compound, case, method, remark, result
Si(100)-(2×1):Br with one Br per dimer Si atom, "one impact of a neutral 5 eV F atom, incident along the normal, aimed at a point 0.1 Å from the highest Si atom, on a line that passes 0.77 Å from Br 2.1 Å above the top and 0.10 Å from Si at the top, slab at 0 K, depths below the host's highest atom, negative above it", r²SCAN molecular dynamics, "one trajectory, not a mean", kinetic energy of the slab (at 160.3 fs) 0.87 eV; kinetic energy of the slab (at 538.3 fs) 1.57 eV
bare amorphous Al2O3, "one impact of a neutral 5 eV H atom, incident along the normal, on a line that passes 0.79 Å from O 0.6 Å below the top and 0.88 Å from Al 1.2 Å below the top, slab at 0 K, depths below the host's highest atom, negative above it", r²SCAN molecular dynamics, "one trajectory, not a mean; a learned potential made the glass", kinetic energy of the slab (at 0.3 fs) 0.00 eV; kinetic energy of the slab (at 2.3 fs) 0.00 eV; kinetic energy of the slab (at 4.3 fs) 0.00 eV; kinetic energy of the slab (at 6.4 fs) 0.02 eV; kinetic energy of the slab (at 9.1 fs) 0.30 eV; kinetic energy of the slab (at 10.1 fs) 0.54 eV
amorphous SiO2 with 1.4 free OH per nm², "one impact of a neutral 25 eV Kr atom, incident along the normal, aimed at a point 0.1 Å from the highest Si atom, on a line that passes 1.28 Å from O at the top and 1.96 Å from H 0.1 Å above the top, slab at 0 K, depths below the host's highest atom, negative above it", r²SCAN molecular dynamics, "the total energy wasn't well conserved; one trajectory, not a mean; a learned potential made the glass", kinetic energy of the slab (at 1.3 fs) 0.00 eV; kinetic energy of the slab (at 10.3 fs) 0.01 eV; kinetic energy of the slab (at 19.3 fs) 0.12 eV; kinetic energy of the slab (at 28.3 fs) 1.95 eV; kinetic energy of the slab (at 40.3 fs) 7.43 eV; kinetic energy of the slab (at 80.8 fs) 11.77 eV